Computed values

formula & symmetry & system & theory & remark & Seebeck coefficient at 900 K (doping 1e+18 per cm³) [μV/K] & Seebeck coefficient at 900 K (doping 1e+19 per cm³) [μV/K] & Seebeck coefficient at 900 K (doping 1e+20 per cm³) [μV/K] & Seebeck coefficient at 900 K (doping 1e+21 per cm³) [μV/K] \\
\hline
MgMoO4 & Cmcm & electrons & r²SCAN + SOC & The electrons are so heavy that they may hop rather than move in bands, which the calculation assumes & -890 & -692 & -493 & -294 \\
Bi3ScSe6 & P21/m & holes & HSE06 + SOC & - & -82 & 257 & 236 & 100 \\
CsSnF3 (cesium trifluorostannate) & Pnma & electrons & HSE06 + SOC & - & -739 & -541 & -344 & -154 \\
CaSb2F12 & P-1 & holes & HSE06 + SOC & The holes are so heavy that they may hop rather than move in bands, which the calculation assumes & 954 & 756 & 558 & 359 \\
In2S5 & Cc & holes & r²SCAN + SOC & - & 750 & 554 & 356 & 156 \\
CuNbN2 & R-3m & electrons & HSE06 + SOC & - & -670 & -484 & -292 & -137 \\
HgZnS2 & I-42d & holes & r²SCAN + SOC & The undoped crystal's own electrons and holes change the coefficient by 10 μV/K or more up to 10¹⁸ per cm³ at 900 K, and the second set's often at heavier doping and lower temperature too. Those values hang on the gap, and on giving electrons and holes the same relaxation time. r2SCAN usually makes a gap too narrow. HSE06 gives these bands a gap of 1.62 eV & 674 & 528 & 333 & 153 \\
ThRh2 & P63/mmc & electrons & HSE06 + SOC & - & 12 & 12 & 9 & -15 \\